A thin (001)-oriented layer of nickel monosilicide (NiSi) (about 11 Å thick) was studied in GGA-PBEsol, where its work function φ equals 4.78 eV.
The (110) surface of TiNbRu2 [Fm-3m, cubic] (8.7 Å film) was studied in GGA-PBEsol, where its work function φ equals 4.55 eV.
Within DFT-LDA, a nanosheet of HfSn3Te4S4 (remark: doubtful) is found to have a work function φ of 5.58 eV.
Within r2SCAN meta-GGA, the (10-11) surface of trinickel disulphide (Ni3S2) [R32, rhombohedral] (12.2 Å film) is found to have a work function φ of 4.68 eV.